Computed values

gaseous Hf(SiH3)(NMe2)3⁻, doublet, anion of: tris(dimethylamido)(silyl)hafnium by ωB97X-D3(BJ) (remark: the ion is at best metastable) -> Hf-Si distance 2.714 Å, shortest Hf-N distance (center to ligand) 2.078 Å, longest Hf-N distance (center to ligand) 2.100 Å, smallest N-Hf-N angle 105 degrees, largest N-Hf-N angle 109 degrees, smallest N-Hf-Si angle 95 degrees
a-InZnO (In:Zn = 1:5), O atom (bonded to 1 In and 3 Zn; 2.66 Å from the defect) at an O vacancy with one H 2.6 Å away (charge +1; as H on metal; the missing O was bonded to 1 In and 3 Zn; the metals nearest to the vacant site are Zn at 2.4 Å, Zn at 2.6 Å, Zn at 2.7 Å, In at 2.9 Å and Zn at 3.1 Å) by HSE06 on r²SCAN geometries (remark: such values missed their lab check; a learned potential made the glass; includes a lasting rearrangement of the glass) -> quadrupole coupling C_Q of ¹⁷O 1.79 MHz